PBEsol predicts that AgCu5 in P4/mmm (+0.75% axial strain in the [110] direction) has a lowest ω_opt(Γ) (< 0 if imaginary) of 82.43 cm^-1. As measured, MgSb2O6 (bystromite, P42/mnm) has a refractive index of 1.885 (at 589 nm). r2SCAN gives MgSb2O6 in C2/m a lowest ω_opt(Γ) (< 0 if imaginary) of -64.80 cm^-1, an average ε∞ of 3.714 and a polarization-averaged long-wavelength refractive index of 1.927. r2SCAN predicts that Mg2SnSiP4 in I-4 has a lowest ω_opt(Γ) (< 0 if imaginary) of 110.4 cm^-1, an average lattice thermal conductivity at 300 K of 16.78 W m⁻¹ K⁻¹, a lattice thermal conductivity perpendicular to the c axis at 300 K of 16.89 W m⁻¹ K⁻¹, a κph ∥ c at 300 K of 16.56 W m⁻¹ K⁻¹ and a mean phonon thermal conductivity κph at 300 K, excluding phonon-isotope scattering of 17.58 W m⁻¹ K⁻¹. r2SCAN gives Cu3Sc3SiSe8 in P-4 a lowest ω_opt(Γ) (< 0 if imaginary) of 38.32 cm^-1. rVV10 gives GaBrCl2 in P1 a lowest ω_opt(Γ) (< 0 if imaginary) of 70.97 cm^-1. AM05 gives AgFeI4 in I-4 (remark: not the ground state) a lowest ω_opt(Γ) (< 0 if imaginary) of 30.00 cm^-1. PBEsol gives RbSc2Cl7 in Cmmm ((001) biaxial strain, ε = -1.5%) a lowest ω_opt(Γ) (< 0 if imaginary) of 34.49 cm^-1, an average ε∞ of 3.839 and a polarization-averaged long-wavelength refractive index of 1.959. PBEsol predicts that RbLi2SbBr6 in R-3 ((0001) biaxial strain, ε = -1.6%) has a lowest ω_opt(Γ) (< 0 if imaginary) of 39.41 cm^-1. HISS gives V5Al in Cmmm (at 20 GPa) a lowest ω_opt(Γ) (< 0 if imaginary) of 175.2 cm^-1. HSE06 gives SnPb2CGe2 in I-4m2 ([001], [110] shear strain component = +1.8%) a lowest ω_opt(Γ) (< 0 if imaginary) of 40.91 cm^-1. r2SCAN gives CaMo2O4 in I41/amd (+3.6% uniaxial strain along [100], other dimensions held) a lowest ω_opt(Γ) (< 0 if imaginary) of -152.4 cm^-1. rVV10 predicts that HfPbSe3Te in P3m1 ((0001) biaxial strain, ε = +0.8%) has a lowest ω_opt(Γ) (< 0 if imaginary) of 16.36 cm^-1.